First-principles data

Within r2SCAN on HSE06 geometries, an iron-on-indium substitution in bixbyite indium oxide (Ia-3) (charge +1, spin 2, on the In site with 6 O at a mean 2.19 Å, about C2 symmetry, nucleus: In with 6 O at 2.12 to 2.29 Å, 3.33 Å from the atom with the most spin, mean of 2 alike) (remark: the sign means little, as η is near 1) is found to have an indium-115 quadrupole coupling constant eQV_zz/h of 116 MHz.